We ran r2SCAN meta-GGA on rhombohedral SrMgPdGa (R3m, no. 160) and found that its Fermi-level density of states is 0.43 per eV per atom.
When orthorhombic ZrVNi (Imma, no. 74) is calculated with r2SCAN meta-GGA, the Fermi-level density of states is 1.21 per eV per atom.
When CaNiAl6 (P4/mmm) is calculated with r2SCAN meta-GGA, the Fermi-level density of states is 0.32 per eV per atom.
We ran r2SCAN meta-GGA on rhombohedral Pt$_3$AgB (R-3m, no. 166) and found that its Fermi-level density of states is 0.40 per eV per atom.
When SrPtIn3 (Pnma) is calculated with r2SCAN meta-GGA, the Fermi-level density of states is 0.31 per eV per atom.
When BaIn3Ge (I4mm) is calculated with r2SCAN meta-GGA, the Fermi-level density of states is 0.23 per eV per atom.
When monoclinic RbAg$_2$Br$_6$ (C2/m, no. 12) is calculated with r2SCAN+rVV10, the Fermi-level density of states is 0.30 per eV per atom.
We ran r2SCAN meta-GGA on orthorhombic Zr$_3$PbO (Cmcm, no. 63) and found that its Fermi-level density of states is 0.71 per eV per atom.
When trigonal Sr$_3$Ni$_2$Zn$_2$P$_4$ (P-3m1, no. 164) is calculated with r2SCAN meta-GGA, the Fermi-level density of states is 0.39 per eV per atom.
When rhombohedral Mg$_8$InBi$_6$ (R-3, no. 148) is calculated with r2SCAN+rVV10, the Fermi-level density of states is 0.28 per eV per atom.
We ran r2SCAN meta-GGA on monoclinic Na$_3$Pd$_5$F$_{12}$ (C2/m, no. 12) and found that its Fermi-level density of states is 0.091 per eV per atom.
We ran r2SCAN meta-GGA on rhombohedral Mg$_4$Ag$_2$Ga (R-3m, no. 166) and found that its Fermi-level density of states is 0.33 per eV per atom.
We ran r2SCAN meta-GGA on orthorhombic Y$_3$CuN (Cmcm, no. 63) and found that its Fermi-level density of states is 0.48 per eV per atom.
We ran r2SCAN meta-GGA on hexagonal CaZn$_2$ (P6/mmm, no. 191) and found that its Fermi-level density of states is 0.62 per eV per atom.
We ran r2SCAN meta-GGA on orthorhombic CaPtAu (Imma, no. 74) and found that its Fermi-level density of states is 0.29 per eV per atom.
We ran r2SCAN+rVV10 on triclinic Ag$_4$HgCl$_7$ (P-1, no. 2) and found that its Fermi-level density of states is 0.36 per eV per atom.
When tetragonal Mg$_4$IrPd$_3$ (P4/mmm, no. 123) is calculated with r2SCAN meta-GGA, the Fermi-level density of states is 0.24 per eV per atom.
We ran r2SCAN meta-GGA on orthorhombic Ni$_5$Ga$_3$Ge$_2$ (Cmcm, no. 63) and found that its Fermi-level density of states is 0.36 per eV per atom.
We ran r2SCAN meta-GGA on orthorhombic SrCaPdAg (Amm2, no. 38) and found that its Fermi-level density of states is 0.44 per eV per atom.
We ran r2SCAN meta-GGA on orthorhombic Ti$_2$NbMo (Cmcm, no. 63) and found that its Fermi-level density of states is 1.15 per eV per atom.
When monoclinic PdAsTe$_4$ (P2/m, no. 10) is calculated with r2SCAN+rVV10, the Fermi-level density of states is 0.53 per eV per atom.
We ran r2SCAN meta-GGA on tetragonal Au$_4$ZnBi (P4/mmm, no. 123) and found that its Fermi-level density of states is 0.29 per eV per atom.
We ran r2SCAN meta-GGA on triclinic Pt$_6$AuB$_3$ (P1, no. 1) and found that its Fermi-level density of states is 0.35 per eV per atom.
We ran r2SCAN meta-GGA on monoclinic Pd$_3$SnSb (Cm, no. 8) and found that its Fermi-level density of states is 0.36 per eV per atom.
We ran r2SCAN meta-GGA on Ni5Zn3 (Cmmm) and found that its Fermi-level density of states is 0.66 per eV per atom.
We ran r2SCAN meta-GGA on monoclinic Ba$_2$Ru$_2$Ge$_2$C (C2/m, no. 12) and found that its Fermi-level density of states is 0.32 per eV per atom.
We ran r2SCAN meta-GGA on orthorhombic Ni$_4$RuZn$_5$ (Pmmm, no. 47) and found that its Fermi-level density of states is 0.37 per eV per atom.
We ran r2SCAN meta-GGA on tetragonal Fe$_2$WAl (P4/mmm, no. 123) and found that its Fermi-level density of states is 0.45 per eV per atom.
When LiGdPt4 (F-43m) is calculated with r2SCAN meta-GGA, the Fermi-level density of states is 0.75 per eV per atom.
We ran r2SCAN meta-GGA on orthorhombic K$_3$Li$_2$F$_6$ (Fmmm, no. 69) and found that its Fermi-level density of states is 0.30 per eV per atom.
When hexagonal Zr$_2$RuAl$_3$ (P6$_3$/mmc, no. 194) is calculated with r2SCAN meta-GGA, the Fermi-level density of states is 0.58 per eV per atom.
When YZnAlGe2 (P3m1) is calculated with r2SCAN meta-GGA, the Fermi-level density of states is 0.16 per eV per atom.